PBE0@PBE gives the (11-20) facet of CuPt-ordered In0.5Ga0.5P (space group #160) (6.1 Å thick film) a calculated smallest direct gap of 2.097 eV. When bulk In0.5Ga0.5P (CuPt-ordered, R3m) is measured, the band gap is 1.85 eV (298 K, ordered alloy, smallest gap observed).
GGA-PBE predicts that the (001) surface of SC16 GaAs (space group Pa-3) (3.5 Å film) has a calculated smallest direct gap of 1.904 eV. In experiments on bulk GaAs (zincblende, F-43m), the band gap is 1.43 eV.